Compound; Symmetry; Method; Result
lithium copper fluoride Li3CuF6; R-3, rhombohedral; r2SCAN meta-GGA; "mass per unit volume 3.30 g cm⁻³; decomposition energy (negative if stable) 8 meV/atom; energy of cohesion 3.98 eV/atom"
κ-Ga2O3; Pna21; TASK; calculated energy difference ΔE_g between the smallest direct and fundamental band gaps in TASK 0.00 eV